DFT results

The (10-10) surface of calcium copper germanide CaCu2Ge in P63/mmc (10.7 Å thick film) was studied in r2SCAN+SOC (remark: doubtful: it includes the strain energy of another functional's geometry), where its surface formation energy equals 1.31 J m-2. Within r2SCAN, intermetallic PtPdIn in C2/m is found to have a unit-cell edge length a of 8.757 Å, a unit-cell edge length b of 4.129 Å, a lattice parameter c of 5.670 Å, a D_calc of 13.88 g/cc, a ⟨dNN⟩ of 2.771 Å and an interaxial angle β in the conventional cell of 103.7 deg.